Calculated properties

transition-state theory on HSE06-D3(BJ)//r²SCAN+rVV10 predicts that the reaction N-H* + MoO2Cl2 → N-MoO2Cl* + HCl at a full inhibitor layer of trichloro(propyl)silane (bound by Si(nPr)Cl3 + H* → SiC3H7Cl2* + HCl; 2.6 per nm²), less one molecule per cell, on amorphous Si3N4 film surface with NH2 and NH site densities of 4.3 and 4.3 nm⁻², respectively (1.16 nm² cell, gas at 10 Pa) (remark: not checked against measurements; from a constrained structure, not a true saddle; its edge-sharing tetrahedra may be unusually reactive; one patch of a glass that a learned potential made; the slab has a lower form; with estimated vibrations) has an Arrhenius Ea of the reaction from the adsorbed state at 400 °C of 0.83 eV, a log10 k_fwd (k_fwd in s⁻¹, adsorbed reactant) at 400 °C of 6.2 and a log10 of the reaction probability per impingement at T = 400 °C of -6.0.
LAK + Boltzmann transport with a constant mean free path gives L21 Pd2ZrAl (r2SCAN structure) (remark: not checked against measurements; the lattice has imaginary phonons at 295 K in one or more functionals) a [ρ(B) − ρ(0)]/ρ(0) (orbital, B ⊥ J, mean of three axes, Bλ = 100 T nm) of 1.5 %, a [ρ(B) − ρ(0)]/ρ(0) (orbital, B ⊥ J, mean of three axes, Bλ = 1000 T nm) of 42 %, an orbital magnetoresistance with field parallel to current (average of three axes, B times mean free path = 100 T nm) of 1.0 % and an orbital magnetoresistance with field parallel to current (average of three axes, B times mean free path = 1000 T nm) of 14 %.
RPBE//rev-vdW-DF2 gives the reaction H2* + Cl* → HCl* + H* on Ru/Si-terminated CsCl-type RuSi(110) an ETS − EIS, with the reactants adsorbed separately as the initial state of 0.72 eV.
vdW-DF2 predicts that OH on clean Rh(111) (coverage 1.01 per nm², intact) has a shortest O-Rh bond length between adsorbate and surface of 2.20 Å.
optB88-vdW//rev-vdW-DF2 gives the SiClI2* → SiClI* + I* step on the Si-terminated PtSi(011) slab (axes b < a < c) (remark: the same calculation in rev-vdW-DF2 missed its lab check; a bond is so stretched that an adsorbate may be little more than its pieces; further bonds break past the saddle) an activation energy (Ea) relative to the adsorbed reactant state of 0.04 eV.
HSE06 gives the vacancy–hafnium complex (V_O–Hf_Si) in alpha-quartz SiO2 (net spin 0 μB at charge +2 and 1 μB at charge +1, in a metastable form at charge +2) (remark: one charge is never the lowest (negative U); such values missed their lab check) a Franck–Condon shift dFC in charge state +2, from the geometry of charge state +1 of 3.73 eV and a Franck–Condon shift dFC in charge state +1, from the geometry of charge state +2 of 1.79 eV.
harmonic transition-state theory on rev-vdW-DF2 predicts that the reaction MoH(Cp)* → Mo(Cp)* + H* on Mo(110) (remark: this method missed its lab check on barriers) has a log10 kf(200 °C) in s⁻¹ of 9.8, a log10 kf(300 °C) in s⁻¹ of 10.4, a log10 kf(400 °C) in s⁻¹ of 10.8 and a base-10 logarithm of the per-site reverse rate constant in s⁻¹ at 300 °C and unit coverages of 10.9.
r²SCAN+rVV10 gives polar orthorhombic ZrO2 (space group 29) with cation-site Mg at 3.12% and compensating O vacancies on 1.56% of the O sublattice (clamped to the polar phase's (111) plane at 0% biaxial strain, in its own lowest orientation, one quasi-random Zr31MgO63 cell) an average volume per cation of 33.93 Å³ and a mean in-plane stress (tensile positive) of 0.3 GPa.
optB88-vdW//r²SCAN+rVV10 gives the reaction Mo(C6H6)2 → C12H11Mo* + H* (by C-H scission, on the surface's metal atoms) on clean (100)-oriented TiN surface (1.16 nm² cell) (remark: r2SCAN+rVV10 missed its lab check on barriers) a surface reaction barrier starting from the adsorbed state of 1.19 eV.
ωB97M-V/SMD//B3LYP-D4 gives the aqueous oxidation of the Si-H bond of Si(SiH3)(NH2)(OH)-H (a cluster model of silicon with nitrogen) by HO2⁻ (3 further explicit waters, etchant at 1 mol/L, multistep oxidation) (remark: this method missed its lab check; probably too high, as this functional overestimates saddles with a long O-O bond) a second transition-state free energy at 25 °C for oxygen–hydrogen bond formation with hydrogen transfer and cleavage of the Si–H and O–O bonds, referenced to infinitely separated reactants of 51.0 kJ/mol.
r²SCAN + Boltzmann transport predicts that LaCu2 in P6/mmm (remark: this method missed its lab check) has a phonon-limited electrical resistivity along a at 673 K of 39.1 μΩ·cm, a phonon-limited electrical resistivity along c at 673 K of 65.0 μΩ·cm and a directionally averaged electron-phonon resistivity at 673 K of 45.0 μΩ·cm.
ωB97M-V//ωB97X-D3(BJ) gives gaseous WOCl2 (name: dichlorooxotungsten) (remark: not checked against measurements) an anion vertical detachment energy of 2.10 eV.
rev-vdW-DF2//r²SCAN+rVV10 gives the reaction Cl* + H* → HCl(g) (recombinative desorption) at facing atoms of two dimer rows (Si-Cl and Ge-H) on otherwise adsorbate-free Si(001)-(2×1) (2.36 nm² cell) (remark: r2SCAN+rVV10 missed its lab check on barriers; a state with two lone dangling bonds may have a lower, spin-polarized form) an activation energy barrier (Ea) of 1.48 eV, a barrier for the back reaction of the adsorbed products of 0.07 eV and a maximum uphill energy along the full pathway through desorption, from any state to any later one of 1.77 eV.
r²SCAN with semicore states predicts that an O atom (bonded to 2 In, 1 Ga and 1 Zn at 1.88 to 2.49 Å) in amorphous 1:2:1 indium-gallium-zinc oxide (defect-free, quenched sample 2) (remark: such values missed their lab check; a learned potential made the glass) has a ¹⁷O quadrupolar coupling constant C_Q of -3.84 MHz.
transition-state theory on optB88-vdW//r²SCAN+rVV10 gives the reaction RuO4 → RuO4* (between the inhibitors) at a full inhibitor layer of aniline (bound by aniline → C6H6N* + ½ H2; 5.4 per nm²), less one molecule per cell, on bare Cu(111) surface (1.48 nm² cell, gas at 10 Pa) (remark: not checked against measurements; from a constrained structure, not a true saddle; the top may be a constrained point on the way into the layer; with estimated vibrations) a log10 kr (reverse reaction, kr in s⁻¹) at 250 °C of -15.1 and a log10 of the reaction probability per impingement at T = 250 °C of -8.6.
DD-PBE0 on HSE06 geometries gives the vacancy–carbon complex (V_Al–C_Al) in α-Al2O3 in R-3c (charge 0, spin 1, about C1 symmetry, nucleus: Al with 6 O at 1.81 to 2.05 Å, 4.23 Å from the atom with the most spin) (remark: the ground state is unsure; the isotropic part lacks core polarization) a ²⁷Al Fermi contact coupling A_iso of -11.0 MHz and a ²⁷Al anisotropic hyperfine constant b (A∥ = a + 2b) of 0.51 MHz.